Calculated properties

ZrB$_{2}$ in P6/mmm, vacancy-mediated Ti diffusion, substitutional on the Zr site, paired with V_Zr | optB86b-vdW on r2SCAN geometries (remark: not checked against measurements; activation energies built on it missed their lab check) | migration energy in the (001) plane 5.79 eV | upper-bound activation energy for migration in three dimensions 8.21 eV | energy of the highest solute–vacancy exchange transition state above the lowest-energy solute–vacancy pair 5.29 eV
HfN in Fm-3m, vacancy-mediated Be diffusion, substitutional on the Hf site, paired with V_Hf | r2SCAN (remark: not checked against measurements; activation energies built on it missed their lab check) | activation energy for migration in three dimensions 3.54 eV | energy of the highest solute–vacancy exchange transition state above the lowest-energy solute–vacancy pair 0.80 eV
Ni$_{2}$Al$_{3}$ in P-3m1, vacancy-mediated Fe diffusion, substitutional on the Ni site, paired with V_Ni | optB86b-vdW on r2SCAN geometries (remark: not checked against measurements; the whole cell distorts, so it may depend on the cell's size; activation energies built on it missed their lab check) | migration energy in the (001) plane 2.71 eV | upper-bound activation energy for migration in three dimensions 2.71 eV | energy of the highest solute–vacancy exchange transition state above the lowest-energy solute–vacancy pair 2.71 eV
V$_{2}$N in P-31m, diffusion of interstitial Ir | PBEsol on r2SCAN geometries (remark: not checked against measurements) | migration energy in the (001) plane 2.60 eV | upper-bound activation energy for migration in three dimensions 3.51 eV | formation energy of the highest transition state for Ir migration, referenced to bulk Ir 7.37 eV
NiAl in Pm-3m, Cd migration by the vacancy mechanism, on Ni's site, paired with a vacancy of Ni | r2SCAN (remark: not checked against measurements; an upper bound; activation energies built on it missed their lab check) | activation energy for migration in three dimensions 2.79 eV | energy of the highest solute–vacancy exchange transition state above the lowest-energy solute–vacancy pair 1.29 eV
Ti$_{2}$N in P4$_{2}$/mnm, vacancy-mediated Re diffusion, substitutional on the Ti site, paired with V_Ti | optB86b-vdW on r2SCAN geometries (remark: not checked against measurements; activation energies built on it missed their lab check) | activation energy for migration in three dimensions 3.50 eV | energy of the highest solute–vacancy exchange transition state above the lowest-energy solute–vacancy pair 3.50 eV
ZrN in Fm-3m, Rh migration by the vacancy mechanism, on Zr's site, paired with a vacancy of Zr | RPBE on r2SCAN geometries (remark: not checked against measurements; activation energies built on it missed their lab check) | activation energy for migration in three dimensions 2.36 eV | energy of the highest solute–vacancy exchange transition state above the lowest-energy solute–vacancy pair 2.36 eV
Al3Sc in Pm-3m, Hf migration by the vacancy mechanism, starting from Hf on Al's site and a vacancy of Al, whose lowest pair has Hf moved to Sc's site | PBEsol on r2SCAN geometries (remark: not checked against measurements; an upper bound; activation energies built on it missed their lab check) | activation energy for migration in three dimensions 1.31 eV | energy of the highest solute–vacancy exchange transition state above the lowest-energy solute–vacancy pair 0.79 eV
diffusion of the pair of substitutional Si and a vacancy on Ti sites along the Σ5 (310)[001] symmetric tilt grain boundary in rock-salt TiN | r2SCAN (remark: not checked against measurements) | [001] migration barrier 3.19 eV | [1-30] migration barrier 3.10 eV | minimum migration barrier over directions, relative to the bulk value -0.61 eV | migration barrier in the easiest direction minus the bulk's, plus the segregation energy -1.84 eV
Ti2AlN in P63/mmc, Rh migration by the vacancy mechanism, on Al's site, paired with a vacancy of Al | PBEsol on r2SCAN geometries (remark: not checked against measurements; activation energies built on it missed their lab check) | migration energy in the (001) plane 0.85 eV | energy of the highest solute–vacancy exchange transition state above the lowest-energy solute–vacancy pair 0.74 eV
alpha-Al$_{2}$O$_{3}$ in R-3c, diffusion of interstitial Co, path: the lowest for long-range travel along one line, charge +3 | r2SCAN (remark: a change of spin could lower the barrier; a doubtful electronic state; not checked against measurements) | migration barrier 2.93 eV | migration volume (positive if pressure raises the barrier) 5.7 Å³
AuAl$_{2}$ in Fm-3m, vacancy-mediated La diffusion, substitutional on the Al site, paired with V_Al | RPBE on r2SCAN geometries (remark: not checked against measurements; an upper bound; activation energies built on it missed their lab check) | activation energy for migration in three dimensions 1.25 eV
TiSi in Pnma, diffusion of interstitial W, setting with b shortest and a longest | r2SCAN (remark: not checked against measurements; a lower path may be missing) | migration barrier E$_{m}$ (∥ [010]) 1.20 eV | activation energy for migration in three dimensions 1.62 eV | formation energy of the highest transition state for W migration, referenced to bulk W 7.12 eV | direct interstitial hopping barrier (no intermediate substitutional configuration) 0.40 eV
Cu in Fm-3m, vacancy-mediated La diffusion, substitutional on the Cu site, paired with V_Cu | r2SCAN (remark: not checked against measurements) | activation energy for migration in three dimensions 1.33 eV | energy of the highest solute–vacancy exchange transition state above the lowest-energy solute–vacancy pair 1.33 eV | solute–vacancy binding energy (positive = attractive) 1.38 eV
Ta$_{5}$N$_{6}$ in P6$_{3}$/mcm, diffusion of interstitial Ir | PBEsol on r2SCAN geometries (remark: not checked against measurements; may be a little too low, as the path may rely on the cell's periodic images) | migration energy in the (001) plane 3.13 eV | upper-bound activation energy for migration in three dimensions 4.25 eV | formation energy of the highest transition state for Ir migration, referenced to bulk Ir 8.73 eV
RhSi in Pnma, diffusion of interstitial Pt, lattice constants ordered as b < a < c | r2SCAN (remark: not checked against measurements) | migration barrier E$_{m}$ (∥ [010]) 0.93 eV | activation energy for migration in three dimensions 2.25 eV | formation energy of the highest transition state for Pt migration, referenced to bulk Pt 3.62 eV | energy cost of the true interstitial over the most stable form, where it replaces a host atom on its site 0.35 eV | direct interstitial hopping barrier (no intermediate substitutional configuration) 1.41 eV
Ru$_{2}$Al$_{3}$ in I4/mmm, Ru vacancy diffusion, matrix self-diffusion | PBEsol on r2SCAN geometries (remark: not checked against measurements; activation energies built on it missed their lab check) | migration energy in the (001) plane 3.09 eV | upper-bound activation energy for migration in three dimensions 6.66 eV
wurtzite BeO in P6$_{3}$mc, migration of the Cl$_\text{O}$–V$_\text{O}$ pair, path: the lowest for long-range travel within one plane, charge +1 | r2SCAN (remark: not checked against measurements) | migration barrier 4.98 eV
diffusion of the pair of substitutional Cl and a vacancy on N sites along the (11-21) twin boundary in WC-type TaN | PBEsol (remark: not checked against measurements) | [1-100] migration barrier 3.93 eV | [11-2-6] migration barrier 5.50 eV
rutile SnO$_{2}$ in P4$_{2}$/mnm, diffusion of interstitial He, path: the lowest for long-range travel along one line, charge 0 | PBEsol (remark: not checked against measurements) | migration barrier 0.12 eV | migration volume (positive if pressure raises the barrier) 0.7 Å³ | strain derivative of the migration barrier for biaxial strain in the (001) plane (tensile positive) -16 meV/% | strain sensitivity of the diffusion (migration) barrier, ∂E$_{m}$/∂ε, uniaxial stress along [100], tension positive -3 meV/%
TiC in Fm-3m, vacancy-mediated Os diffusion, substitutional on the Ti site, paired with V_Ti | PBEsol on r2SCAN geometries (remark: not checked against measurements; a lower path may be missing; activation energies built on it missed their lab check) | activation energy for migration in three dimensions 6.45 eV | energy of the highest solute–vacancy exchange transition state above the lowest-energy solute–vacancy pair 6.45 eV
IrSi in Pnma, vacancy-mediated Pt diffusion, replacing silicon, paired with a silicon vacancy, b the shortest and c the longest axis | PBEsol on r2SCAN geometries (remark: not checked against measurements; an upper bound; activation energies built on it missed their lab check) | migration barrier E$_{m}$ (∥ [010]) 0.75 eV | upper-bound activation energy for migration in three dimensions 1.99 eV | energy of the highest solute–vacancy exchange transition state above the lowest-energy solute–vacancy pair 0.15 eV
ScAl in Pm-3m, vacancy-mediated Mn diffusion, substitutional on the Sc site, paired with V_Sc | optB86b-vdW on r2SCAN geometries (remark: not checked against measurements; the whole cell distorts, so it may depend on the cell's size; an upper bound; activation energies built on it missed their lab check) | activation energy for migration in three dimensions 1.62 eV | energy of the highest solute–vacancy exchange transition state above the lowest-energy solute–vacancy pair 1.39 eV
Mo3Si in Pm-3n, Ti migration by the interstitial mechanism | PBEsol on r2SCAN geometries (remark: not checked against measurements) | activation energy for migration in three dimensions 0.90 eV | formation energy of the highest transition state for Ti migration, referenced to bulk Ti 7.47 eV | energy cost of the true interstitial over the most stable form, where it replaces a host atom on its site 0.07 eV | direct interstitial hopping barrier (no intermediate substitutional configuration) 0.83 eV